Simulation summary

| Crystal | Symmetry | Functional | Computed energy gap [eV] |
|---|---|---|---|
| AuB3P3 | Pm | LDA | 0.0 |